First-principles data

We ran RPBE on diffusion of Pd in the plane of the coincidence interface of Cu(111) with Si-terminated 3C-SiC(111) (13:9 heterointerface supercell, azimuthal angle 13.9°, misfit strain of -1.4% and -1.4% accommodated in SiC) (remark: the same calculation in r2SCAN missed its lab check; an idealized interface) and found that its activation energy for diffusion along [-101] (including any defect formation energy) is 1.64 eV, its activation energy for diffusion along [1-21] (including any defect formation energy) is 1.64 eV, its activation energy difference relative to bulk diffusion, along the easiest direction is -0.19 eV and its segregation-corrected activation energy difference, Qgb + E_seg − Q_bulk (easiest direction) is -0.45 eV.
We ran HISS on an O vacancy beside 2 La dopants that replace 2 Hf near the m-HfO2(001)/amorphous SiO2 interface (distance to interface 1 = 0.7 Å, in m-HfO2) (remark: one site in one model; a metastable level in HSE06; involves a charge at which the stack's own anions bond to each other; the same calculation in HSE06 missed its lab check) and found that its thermodynamic transition level ε(+2/+1) referenced to the valence band maximum of monoclinic HfO2 is 1.31 eV.
When an MFM capacitor at V = 0 (film: Pca21 Hf0.5Zr0.5O2 (001), both electrodes: TiN (111) with Ti termination) (8 cation planes thick, ordered alloy, rock-salt TiN strained to fit the film, abrupt single-domain model, polarization counted from cubic fluorite, with Mo in place of the metal of the electrode's first plane at its top interface, at the bottom electrode) is calculated with spin-polarized r2SCAN+rVV10 on geometries relaxed without spin (remark: the same calculation in r2SCAN+rVV10 missed its lab check; includes any change in the interface's bonding), the n-type SBH difference between polarization states (away from minus toward the electrode) is 0.57 eV.
When an N vacancy with added H near the interface of Al2O3 on Al0.25Ga0.75N(0001) (1.5 Å into the Al0.25Ga0.75N from interface 1, the Ga face, (0001), of Al0.25Ga0.75N against Al2O3) is calculated with HISS (remark: one site in one model; includes a wider rearrangement of the stack; its depth differs with its charge; the same calculation in HSE06 missed its lab check), the Et − Ev (0/-2), Al0.25Ga0.75N is 4.33 eV.
We ran PBEsol on HSE06 geometries on Ga on Zn's site next to N on O's site in wurtzite ZnO (P63mc) (charge +1, spin 1/2, about Cs symmetry, nucleus: Zn with 3 O at 1.96 to 1.99 Å and 1 N at 2.00 Å, 2.0 Å from the atom with the most spin, mean of 2 alike) (remark: the isotropic part lacks core polarization) and found that its isotropic part of the zinc-67 hyperfine coupling is -11.3 MHz and its b(⁶⁷Zn) (hyperfine convention A∥ = a + 2b) is 2.66 MHz.
When an ordered monolayer of the phosphonic acid C11H25O4P (R-PO(OH)2 → RPO3H* + H*, R = 11-hydroxyundecyl, H* on a surface anion) on clean rutile TiO2(110) slab (molecules packed at 3.49 per nm², 2 to a cell) is calculated with rev-vdW-DF2 (remark: this kind of calculation missed its lab check; sensitive to the slab's thickness; such changes were mostly too negative; protons moved, so the layer isn't quite the equation's product), the surface-dipole contribution to the work function change on coating (vacuum-level step, no band bending) is -1.62 eV.
When F on O's site next to Sr on Hf's site in monoclinic HfO2 (P21/c) (charge 0, spin 1/2, on the O site with 3 Hf at a mean 2.08 Å, about C1 symmetry, nucleus: Hf with 7 O at 2.03 to 2.27 Å, 3.91 Å from the atom with the most spin) is calculated with DD-PBE0 on HSE06 geometries (remark: this charge is never the stable one), the spin density integrated over the atom's Voronoi cell is 0.007 electrons.
We ran r2SCAN+rVV10 on the band of the twist of NH2 bonded to Hf and Si (mixed with the wag of NH2 bonded to Hf and Si; the higher in wavenumber of 2 such; one mode per cell) at the reacting site after the step N-HfCl(NH2)2* + NH3 → N-Hf(NH2)3* + HCl (earlier: HfCl4 binds at N-H and loses Cl as HCl, then NH3 replaces the grafted group's Cl with NH2, releasing HCl (twice)) on β-phase Si3N4 (0001) surface with areal densities of 6.0 NH2/nm² and 6.0 NH/nm² (slab model with a cell area of 1.5 nm²) (remark: not checked against measurements; the product may have lower forms) and found that its IR intensity per cell with the field normal to the surface is 19 km/mol.
When Zn_Si in Ti5Si3(0001) (Si/Ti-terminated, site depth 5.1 Å) is calculated with RPBE on rescaled rev-vdW-DF2 geometries (remark: the same calculation in rev-vdW-DF2 missed its lab check on pure metals), the formation energy of substitutional Zn on the Si site (referenced to the elemental solids) is 1.78 eV.
When a complex of B on the Al site and S on the N site in wurtzite AlN (charge +1, atom: Al with 3 N at 1.85 Å and 1 S at 2.26 Å, 2.3 Å from the defect) is calculated with PBEsol ΔSCF on r2SCAN geometries (remark: such values missed their lab check, which had only other elements), the ΔBE(Al 2p) vs. defect-free bulk is 0.58 eV.
When a complex of C on the O site and Sr on the Zr site in m-ZrO2 (charge +1, spin 1/2, on the O site with 3 Zr at a mean 2.09 Å, about C1 symmetry, nucleus: Zr with 6 O at 2.00 to 2.30 Å and 1 C at 2.43 Å, 2.43 Å from the atom with the most spin) is calculated with DD-PBE0 on HSE06 geometries (remark: this charge is never the stable one; the isotropic part is numerically unsure by about 3 MHz; the isotropic part lacks core polarization), the isotropic ⁹¹Zr HFCC is -24.5 MHz.
We ran DFT (PBEsol) on a-Ru45Al30N25 (melted and then quenched) (remark: its elements have begun to separate, so it may depend on the cell's size; not fully relaxed; a learned potential made the glass) and found that its ρ is 7.54 g/cm3.
When the aqueous cleavage of the Ga-As bond of Ga(OH)2(H2O)-AsH2 (a cluster model of GaAs) by HF (2 further explicit waters, etchant at 1 mol/L, a path on which the metal first binds the new group) is calculated with LC-ωPBE-D3(BJ)/SMD//B3LYP-D4 (remark: this method missed its lab check; the metal has fewer neighbors than in many solids, so may react far more easily than its film; the metal may hold too few waters; ωB97M-V's barriers on metals are below measured ones), the ΔG‡ at 25 °C (maximum rise in G from the reactants or any prior minimum) is 61.8 kJ/mol and the log10 of the Eyring rate constant per bond (s⁻¹) at 25 °C and 1 M etchant is 2.0.
When the reaction Y-O + NH3 → Y-NH2 + H-O of one molecule with one Y-O bond in a-Y2Si2O7 (minimum over the sampled bonds of this type) is calculated with PBE0-D3(BJ) on r2SCAN+rVV10 geometries (remark: barely checked against measurements; a learned potential made the glass; probably about 0.2 eV too low, to judge by coupled cluster on molecules; the search is unsure in glasses with a metal; the attacked bond doesn't fully break), the energy of the transition state with respect to the separated reactants (free molecule and glass) is -0.18 eV.
We ran hybrid DFT (HSE06) on gallium on the aluminum site near the interface of a-Al2O3 on a-InGa3Zn2O8 (within a-InGa3Zn2O8, 0.2 Å beyond interface 1, first shell of 5 O) (remark: one site in one model) and found that its spin-only total magnetic moment of the supercell, charge state 0 is 0.00 μ_B, its nearest-neighbor distance of the Ga atom, to O, charge state 0 is 1.812 Å and its IAO partial charge on Ga (charge state 0) is 1.12 e.
When the reactant complex of the gas-phase abstraction Ru(MeCp)2 + CH3 → Ru(cyclo[C(CH2)CHCHCHCH])(MeCp) + CH4 (spin multiplicity 2) is calculated with ωB97X-D3(BJ), the entropy with respect to the infinitely separated reactants (298 K, 1 bar) is -84.3 J/(mol K), the sum of Hirshfeld charges on the atoms of the first reactant is 0.00 e and the net spin population (α − β) on the first reactant moiety is 0.02.